Crystal	Symmetry	Case	Method	Refractive index at 589 nm including excitonic effects
Al6Se5S	P3m1, No. 156	0.5 GPa	HSE06+BSE	2.871